Simulation summary

compound	system	method	remark	In 1s binding energy shift in the initial-state approximation, relative to the In mean in the pristine film [eV]	In 1s binding energy shift in the initial-state approximation, relative to the same atom without the defect [eV]
amorphous In-Ga oxide (In:Ga = 2:1)	In atom (bonded to 6 O; 3.07 Å from the defect) at interstitial H (charge +1; as a hydroxyl; nearest metals In at 2.5 Å, In at 2.5 Å, In at 2.6 Å, In at 2.9 Å and Ga at 3.0 Å)	r2SCAN	not checked against measurements; a learned potential made the glass; without the cell's charged background, about 0.2 eV higher per unit of positive charge; with the core hole its sign may differ	0.37	0.11